DFT results

Formula & System & Theory & Remark & Result \\
\hline
a-SiO$_2$ with a surface OH coverage of 4.1 per nm² & RuO4 adsorbed on a full inhibitor layer of (dimethylamino)dimethyl(octyl)silane (bound by SiMe2(nOct)(NMe2) + H* → SiC10H23* + C2H7N; 2.8 per nm²), less one molecule per cell,, 1.45 nm² periodic slab, gas held at 10 Pa & transition-state theory on optB88-vdW//r²SCAN+rVV10 & not checked against measurements; a better pose may have been missed; one patch of a glass that a learned potential made; the reference layer relaxed to a lower form; the slab has a lower form; with estimated vibrations & log10(θ) at adsorption-desorption equilibrium for the intact molecule, 250 °C, reactions ignored -6.8 \\
bare Ru(0001) & reaction RuO4 → RuO3* + O* at a full inhibitor layer of octylphosphonic acid (bound by OctPO3H2 → PC8H18O3* + ½ H2; 5.7 per nm²), less one molecule per cell,, 1.57 nm² cell, gas at 10 Pa & transition-state theory on rev-vdW-DF2//r²SCAN+rVV10 & not checked against measurements; a structure isn't fully relaxed; from a constrained structure, not a true saddle; other bonds change too; the reference layer relaxed to a lower form; the top may be a constrained point on the way into the layer; with estimated vibrations & log10 of the rate constant of the reverse reaction in s⁻¹ at 250 °C -1.9; log10 of the reaction probability at 250 °C 0.0 \\
a-HfO$_2$ with a surface OH coverage of 6.7 per nm² & (cyclopentadienyl)tris(dimethylamido)zirconium adsorbed on a full inhibitor layer of butanethiol (bound by BuSH + OH* → C4H9S* + H2O; 3.3 per nm²), 1.19 nm² surface unit cell & ωB97M-V//r²SCAN+rVV10 & not checked against measurements; one patch of a glass that a learned potential made & molecular ΔE$_{ads}$ (negative for binding) -1.00 eV \\
bare TiN(100) slab & reaction SiH3(NSi2H6) → SiH3* + NSi2H6* at a full inhibitor layer of butanethiol (bound by BuSH → C4H9S* + ½ H2; 5.6 per nm²), 1.78 nm² periodic slab, gas held at 10 Pa & transition-state theory on optB88-vdW//r²SCAN+rVV10 & not checked against measurements; from a constrained structure, not a true saddle; the inhibitors move aside, over an unknown barrier; the reference layer relaxed to a lower form; with estimated vibrations & base-10 logarithm of the unimolecular rate constant from the adsorbed state in s⁻¹ at 250 °C -39.9 \\
bare Cu(111) & reaction Ru(chd)(CO)3 → Ru(CO)3* + chd* (Ru(chd)(CO)3 = tricarbonyl(1,3-cyclohexadiene)ruthenium) at a full inhibitor layer of pyridine (bound by pyridine → C5H4N* + ½ H2; 4.7 per nm²), less one molecule per cell,, 1.48 nm² cell, gas at 10 Pa & transition-state theory on r²SCAN+rVV10 & not checked against measurements; a by-product's leaving isn't counted; from a constrained structure, not a true saddle; the inhibitors move aside, over an unknown barrier; with estimated vibrations & log₁₀ of the net reaction rate per surface site (s⁻¹) at 150 °C, side reactions ignored -22.3; log₁₀ of the net reaction rate per surface site (s⁻¹) at 250 °C, side reactions ignored -18.1; log₁₀ of the net reaction rate per surface site (s⁻¹) at 350 °C, side reactions ignored -15.2 \\
bare tungsten(110) & reaction C8H18O3P* + H2O → OctPO3H2 + OH* at a full inhibitor layer of octylphosphonic acid (bound by OctPO3H2 → PC8H18O3* + ½ H2; 5.4 per nm²), 1.48 nm² surface unit cell & rev-vdW-DF2//r²SCAN+rVV10 & r2SCAN+rVV10 missed its lab check on layers' densities and losses & barrier height measured from the adsorbed state 0.55 eV; transition-state level, with the zero of energy at the separated reactants 0.11 eV; energy change of reaction from isolated reactants to adsorbed products -0.01 eV; overall energy change of reaction from isolated reactants to isolated products 2.03 eV; desorption energy of the gaseous by-product 2.04 eV \\
a-Si$_3$N$_4$ with an areal density of 4.3 per nm² for NH$_2$ and 4.3 per nm² for NH & reaction N-H* + Al(iBu)3 → N-Al(iBu)2* + isobutane (Al(iBu)3 = triisobutylaluminium), 2.33 nm² periodic slab, gas held at 10 Pa & transition-state theory on r²SCAN+rVV10 & not checked against measurements; its edge-sharing tetrahedra may be unusually reactive; one patch of a glass that a learned potential made; the slab has a lower form & Arrhenius desorption energy E$_{des}$ of the gaseous product, T = 250 °C 0.31 eV; log10 of the prefactor of desorption of the gaseous product in s⁻¹ at 250 °C 15.3; log10 k$_{des}$ (k$_{des}$ in s⁻¹) for the gaseous product at 250 °C 12.3 \\
bare molybdenum(110) & reaction [C6H13S]* + Mo(CO)6 → [C6H13S]Mo(CO)5* + CO at a full inhibitor layer of hexanethiol (bound by HexSH → C6H13S* + ½ H2; 5.9 per nm²), 1.54 nm² surface unit cell & rev-vdW-DF2//r²SCAN+rVV10 & not checked against measurements; the top may be a constrained point on the way into the layer & transition-state level, with the zero of energy at the separated reactants 5.84 eV \\